Computed values

formula & space group & system & theory & remark & result \\
\hline
BaCa$_3$Te$_4$ & #194 & - & r2SCAN and r2SCAN+rVV10 & - & ε$_∞$ 5.86; ionic permittivity 5.26; real part of the refractive index 2.42; birefringence Δn 0.065; normal-incidence reflectance below the band gap 0.173; electronic polarizability volume 40.7 Å³ per formula unit \\
Li2CeBr6 & P-31m & - & r2SCAN+rVV10 & - & average Li vibrational frequency ω$_{av}$ 213 cm⁻¹; average Ce vibrational frequency ω$_{av}$ 130 cm⁻¹; average Br vibrational frequency ω$_{av}$ 96 cm⁻¹ \\
chalcopyrite BeSnAs$_2$ & - & - & r2SCAN+SOC & The undoped crystal's own electrons and holes change the coefficient by 10 μV/K or more up to 10¹⁸ per cm³ at 900 K, and the second set's often at heavier doping and lower temperature too. Those values hang on the gap, and on giving electrons and holes the same relaxation time. r2SCAN usually makes a gap too narrow. HSE06 gives these bands a gap of 1.22 eV & intrinsic carrier concentration n$_i$ at T = 600 K 6.4e+15 cm⁻³; intrinsic carrier concentration n$_i$ at T = 900 K 2.6e+17 cm⁻³ \\
KC$_3$O$_5$N$_4$H & #2 & - & DFT (r2SCAN) & - & mean on-site interatomic force constant (IFC) for K 34 N/m; mean on-site interatomic force constant (IFC) for C 805 N/m; mean on-site interatomic force constant (IFC) for O 393 N/m; mean on-site interatomic force constant (IFC) for N 727 N/m; mean on-site interatomic force constant (IFC) for H 233 N/m \\
Al$_2$SnO$_4$ & #40 & - & DFT (r2SCAN) & - & maximum TSM electromechanical coupling k² 35.0 %; maximum effective transverse piezoelectric coefficient e$_{31}$,f 1.15 C/m²; maximum harvesting FOM (e$_{31}$,f)²/(ε_0ε_r) 15.1 GPa \\
tin(II) iodide (SnI$_2$) & #12 & - & r2SCAN+SOC & - & thermoelectric power of the undoped crystal along its lowest-resistivity direction at 900 K -429 μV K⁻¹; intrinsic thermopower along the second most conductive direction at 900 K -97 μV K⁻¹; Seebeck coefficient S of the undoped material at 900 K along the principal axis of lowest conductivity -279 μV K⁻¹ \\
MgCdO$_2$ & #8 & - & DFT (r2SCAN) & - & c$_V$(298 K) 0.466 J/g·K \\
In$_2$Se$_2$S & #12 & at 300 K & r2SCAN+rVV10 & - & lattice thermal conductivity (k$_L$) 2.4 W/m·K; lattice thermal conductivity κ$_l$ in the absence of isotopic disorder 2.4 W/m·K; lattice thermal conductivity at a grain size of 100 nm 1.7 W/m·K; thermal diffusivity due to phonons 1.6 mm²/s; C$_V$/V 1.45 MJ/(m³ K); heat-capacity-weighted mean anharmonic linewidth relative to frequency (%) 3.3 \\